DFT results

Crystal, Space group, Theory, Result
Cu2PbSnTe4, I-4, SevenNet-0 (machine-learned potential), elastic constant C44 8.36 GPa; Poisson's ratio (Hill average) 0.415; longitudinal speed of sound in a polycrystal 2.744 km/s; transverse speed of sound in a polycrystal 1.048 km/s; elastic Debye temperature 109.8 K
rhombohedral PbSnSb₂, "R3m, rhombohedral", PET-OMAD-S+D3(BJ) (machine-learned potential), volume 37.8 Å³/atom